At the PBE level, cadmium indium aluminum oxide (CdInAlO4) (Imma, no. 74) (+1.5% equibiaxial strain in (001)) shows a cell parameter a of 6.172 Å, a b-axis length of 6.519 Å, a lattice parameter c of 8.804 Å, a mass density of 5.966 g/cc, an average nearest-neighbor distance of 2.027 Å and a shortest O nearest-neighbour distance of 1.926 Å. According to PBEsol, GaAlNAs (Pmm2) (-1% uniaxial strain along [001]) has a cell parameter a of 3.516 Å, a b-axis length of 3.635 Å, a lattice parameter c of 4.999 Å, a mass density of 4.825 g/cc, an average nearest-neighbor distance of 2.091 Å and a shortest As nearest-neighbour distance of 2.361 Å. According to rev-vdW-DF2, Ga2AlBN4 (P-6m2, no. 187) has a cell parameter a of 3.060 Å, a lattice parameter c of 13.99 Å, a mass density of 3.414 g/cc and an average nearest-neighbor distance of 1.767 Å. According to PBEsol, hafnium zirconium oxide (HfZr3O8) (I-42m, no. 121) (-1.5% equibiaxial strain in (110)) has a cell parameter a of 5.056 Å, a lattice parameter c of 10.19 Å, a mass density of 7.396 g/cc, an average nearest-neighbor distance of 2.069 Å, a shortest Zr nearest-neighbour distance of 2.063 Å and a longest Zr–X distance (X = first-shell neighbor) of 2.092 Å. At the PBEsol level, potassium indium bismuth iodide (K2InBiI6) (Fm-3m, no. 225) (P = 4.5 GPa) shows a cell parameter a of 11.59 Å, a mass density of 4.959 g/cc, an average nearest-neighbor distance of 3.119 Å, a shortest I nearest-neighbour distance of 2.867 Å, a longest I–X distance (X = first-shell neighbor) of 2.930 Å and a relative change in volume ΔV/V0 of -16.95 %. According to PBE, the Fe-Mn-Pd-Ni compound FeMnPdNi (Pmmm, no. 47) (-2% uniaxial deformation along [010]) has a cell parameter a of 3.670 Å, a b-axis length of 3.712 Å, a lattice parameter c of 3.837 Å, a mass density of 8.764 g/cc, an average nearest-neighbor distance of 2.610 Å and a shortest Mn nearest-neighbour distance of 2.610 Å. At the PBEsol level, indium gallium aluminum antimonide (In4GaAlSb6) (Cm, no. 8) (+2% uniaxial deformation along [100]) shows a cell parameter a of 20.06 Å, a b-axis length of 4.494 Å, a lattice parameter c of 9.010 Å, a mass density of 5.410 g/cc, an average nearest-neighbor distance of 2.734 Å and a shortest Al nearest-neighbour distance of 2.687 Å. At the PBEsol level, scandium indium nitride (ScInN2) (R-3m, no. 166) (-2.4% equibiaxial strain in (0001)) shows a cell parameter a of 3.171 Å, a lattice parameter c of 15.77 Å, a mass density of 6.816 g/cc, an average nearest-neighbor distance of 2.234 Å, a shortest In nearest-neighbour distance of 2.294 Å and a longest In–X distance (X = first-shell neighbor) of 2.294 Å. According to PBEsol, SnSi4Ge5 (R3m, no. 160) (-2.25% equibiaxial strain in (0001)) has a cell parameter a of 3.901 Å, a lattice parameter c of 49.66 Å, a mass density of 4.524 g/cc, an average nearest-neighbor distance of 2.400 Å, a shortest Sn nearest-neighbour distance of 2.530 Å and a longest Sn–X distance (X = first-shell neighbor) of 2.628 Å. At the PBEsol level, the Pd-Ni compound PdNi2 (Immm, no. 71) shows a cell parameter a of 2.605 Å, a b-axis length of 3.523 Å, a lattice parameter c of 7.776 Å, a mass density of 10.42 g/cc and an average nearest-neighbor distance of 2.513 Å. According to PBEsol, lead zinc selenide (Pb6ZnSe7) (R-3m, no. 166) (+1.2% uniaxial deformation along [0001]) has a cell parameter a of 4.206 Å, a lattice parameter c of 73.67 Å, a mass density of 8.216 g/cc, an average nearest-neighbor distance of 2.975 Å, a shortest Zn nearest-neighbour distance of 2.763 Å and a longest Zn–X distance (X = first-shell neighbor) of 2.763 Å. At the PBE level, calcium lanthanum aluminum oxide (CaLaAlO4) (I4mm, no. 107) (+1% equibiaxial strain in (110)) shows a cell parameter a of 3.742 Å, a lattice parameter c of 12.49 Å, a mass density of 5.125 g/cc, an average nearest-neighbor distance of 2.081 Å, a shortest O nearest-neighbour distance of 1.878 Å and a longest O–X distance (X = first-shell neighbor) of 2.352 Å.